Computed values

Q: What does vdW-DF give for a Cl atom occupying a S lattice site (Cl(S)) (site 3 of 4) in NbW2VS8 (Pmm2) (substitution level 1/16) (remark: doubtful: it includes the strain energy of another functional's geometry)?
A: The energy of substitution is 1.08 eV.